1. (-111)-oriented monoclinic HfO2 after surface hydroxylation (2.3 × 10¹⁴ terminal and 2.3 × 10¹⁴ bridging OH groups/cm²), surface Hf atom (bonded to 6 O, and to C of the adsorbate; 1.6 Å below the adsorbate-free surface's top heavy atom) beside intact adsorbed pyrrole, adsorption density 0.76 nm⁻²: r²SCAN ΔSCF on r²SCAN+rVV10 geometries (remark: its lab check passed, but had no case like this; its calibration, in a metal, may not carry over; less sure for a transition metal in a compound) binding energy E_b of the hafnium 4f7/2 level with respect to the vacuum level of the surface without adsorbates (calibrated to one measured line) 21.50 eV